First-principles data

Fe4Co3NiB4 (No. 38)
functional: PET-OMat-S (machine-learned potential)
volume: 8.8 Å³ per atom

BaAg2SnSe4 (I-42m)
functional: mBEEF
formation energy: -0.81 eV per atom